First-principles data

r2SCAN run on Y₄Zn₂Al (R-3m, #166) finished: DOS near E_F (about ±0.2 eV) = 0.976 states/eV per atom
MACE-MPA-0+D3(BJ) (machine-learned potential) run on B₆As₅Sb (Pm, #6) finished: ΔH_f = 0.06 eV/atom
evGW0@r²SCAN run on CuNCO (Pm, #6) finished: calculated minimum direct band gap = 2.274 eV, median of the optical transition energies = 5.352 eV
r2SCAN run on CaMgY2O8 (Cm) finished: DOS near E_F (about ±0.4 eV) = 0.785 states/eV per atom
PET-MAD-S 1.6 (machine-learned potential) run on RhAl₂ (Fm-3m, #225) finished: Hill-averaged shear modulus G_H = 30.34 GPa, E_Hill = 83.82 GPa, c11 = 172.0 GPa, c12 = 90.43 GPa, c44 = 24.85 GPa, ν (Hill average) = 0.381
PBEsol run on W₃FeCo₄ (I4/mmm, #139), at the lattice parameters of Cr₃FeCo₄ finished: net spin moment = 0.00 μB per atom
HISS run on TaPd₂Cu (I4/mmm, #139) finished: calculated band gap E_g = 0.00 eV
MACE-MPA-0 (machine-learned potential) run on AuZnAs (P4/nmm) finished: ΔE relative to the F-43m configuration = 34.47 meV atom⁻¹